* LiZr3Se6 [No. 164]: r2SCAN+rVV10 L* 70, CIELAB red-green coordinate a* -6, CIELAB b* (+ yellow, − blue) 11, C* (CIELAB color) 12
* Ta5B2As [I4/mcm]: r2SCAN L* 77, CIELAB red-green coordinate a* 1, CIELAB b* (+ yellow, − blue) 3, C* (CIELAB color) 3
* Ti9W4Co [No. 194]: r2SCAN L* 80, CIELAB red-green coordinate a* -1, CIELAB b* (+ yellow, − blue) 2, C* (CIELAB color) 3
* ThPdAl [No. 189]: r2SCAN L* 81, CIELAB red-green coordinate a* -1, CIELAB b* (+ yellow, − blue) 5, C* (CIELAB color) 5
* Ca6Ag5Ge [Cmmm]: r2SCAN L* 84, CIELAB red-green coordinate a* 1, CIELAB b* (+ yellow, − blue) 15, C* (CIELAB color) 15
* ThNiAl [No. 189]: r2SCAN L* 80, CIELAB red-green coordinate a* 4, CIELAB b* (+ yellow, − blue) 0.00, C* (CIELAB color) 4
* La2MgBi [P4/mmm]: r2SCAN+rVV10 L* 79, CIELAB red-green coordinate a* -4, CIELAB b* (+ yellow, − blue) 6, C* (CIELAB color) 7
* Ca4PdAg [No. 15]: r2SCAN L* 88, CIELAB red-green coordinate a* -5, CIELAB b* (+ yellow, − blue) 16, C* (CIELAB color) 16
* Ca3Pt2Au [No. 123]: r2SCAN L* 86, CIELAB red-green coordinate a* 1, CIELAB b* (+ yellow, − blue) 10, C* (CIELAB color) 10
* YMg4Ni2 [No. 136]: r2SCAN L* 85, CIELAB red-green coordinate a* -5, CIELAB b* (+ yellow, − blue) -2, C* (CIELAB color) 6
* Ti9GaAl2 [No. 123]: r2SCAN L* 80, CIELAB red-green coordinate a* -2, CIELAB b* (+ yellow, − blue) 2, C* (CIELAB color) 2
* Zr6GeP2 [P-62m]: r2SCAN L* 83, CIELAB red-green coordinate a* -6, CIELAB b* (+ yellow, − blue) 21, C* (CIELAB color) 22